formula, symmetry, theory, result
A15 V3Au, Pm-3n, DFT (PBE), mean density of states in a window of roughly ±0.2 eV centred on EF 1.761 states/eV per atom
Y2PS, P4/mmm, DFT (PBEsol), polycrystalline transverse sound velocity 3.726 km/s; Debye characteristic temperature from elastic data 444.1 K
La4O4SeS, C2/m, DFT (PBE), computed energy band gap 2.74 eV
copper aluminum indium oxide (Cu3AlIn2O6), C2/m, revPBE+D3, electron effective mass 0.50 m_e